Simulation summary

clean silicon (001) surface with a 2×1 reconstruction, reaction SiH2Cl2(g) → SiHCl2* + H* (dissociative adsorption; SiHCl2 goes to the As atom and H to the Si atom) at the two atoms of one dimer (bare Si and bare As), 2.36 nm² cell by r2SCAN+rVV10 -> d(Si–As) at the TS (bond formed) 2.83 Å, d(H–Si) at the TS (bond formed) 1.61 Å, transition-state interatomic distance of the Si–H bond broken in the reaction 1.70 Å, lower bound on the imaginary frequency of the transition state 133 cm⁻¹